* tetragonal BaGe2Mg2 (space group I4/mmm): BEEF-vdW electronic DOS in a window of about ±0.2 eV centered on the Fermi energy 0.344 states/eV per atom